Simulation summary

La₂YMn₄Sn₄ [Immm, No. 71] was studied in HSEsol (remark: not the ground state; doubtful: it includes the strain energy of another functional's geometry), where its mixing enthalpy with respect to Immm La₃Mn₄Sn₄ and Immm Y₃Mn₄Sn₄ equals 14.99 meV per atom.